DFT results

AlGa3O6 [Pc, monoclinic] by DFT-PBEsol → highest Γ-point phonon frequency of the simulation cell 727.9 cm⁻¹, ΔH_mix relative to Ga2O3 (Pbcn) and Al2O3 (Pbcn) 2.630 meV atom⁻¹
SnSiO4 [P6_3, hexagonal] by MACE-MPA-0+D3(BJ) (machine-learned potential) → highest Γ-point phonon frequency of the simulation cell 1080 cm⁻¹
Fr2RbBiH6 [Fm-3m] by HSE12 → highest Γ-point phonon frequency of the simulation cell 1228 cm⁻¹, Poisson's ratio (Hill) 0.263, longitudinal wave velocity of the polycrystalline aggregate 2.267 km/s, S-wave velocity of the polycrystalline material 1.287 km/s, elastic Debye temperature θ_D 146.1 K
CdI2-type CaI2 [P-3m1] by DFT (LDA) → highest Γ-point phonon frequency of the simulation cell 222.5 cm⁻¹
GeSi3 [C2/m] by DFT-HSE06 → highest Γ-point phonon frequency of the simulation cell 516.2 cm⁻¹
GdGeO [C2/m, monoclinic], in the unit cell of GdSiO by DFT-r2SCAN → highest Γ-point phonon frequency of the simulation cell 501.0 cm⁻¹, largest on-site spin moment 6.905 μ_B
beta-Cu2HgI4 [I-42m] by DFT-r2SCAN → highest Γ-point phonon frequency of the simulation cell 135.9 cm⁻¹
Ba2SrZr3O9 [P6_3/mmc, hexagonal] by MACE-MPA-0 (machine-learned potential) → highest Γ-point phonon frequency of the simulation cell 806.3 cm⁻¹
Li2InAlSe4 [I-4] by DFT-HSE06 → highest Γ-point phonon frequency of the simulation cell 361.8 cm⁻¹
Cu6SnWS8 [F-43m] by DFT-PBEsol → highest Γ-point phonon frequency of the simulation cell 435.5 cm⁻¹, Poisson's ratio (Hill) 0.333, longitudinal wave velocity of the polycrystalline aggregate 4.438 km/s, S-wave velocity of the polycrystalline material 2.219 km/s, elastic Debye temperature θ_D 276.7 K
Au2CdSiSe3Te [Cm, monoclinic] by DFT-HSE06 → highest Γ-point phonon frequency of the simulation cell 426.3 cm⁻¹
Pd3Cu [P4/mmm, tetragonal] by PET-OMat-S (machine-learned potential) → highest Γ-point phonon frequency of the simulation cell 222.2 cm⁻¹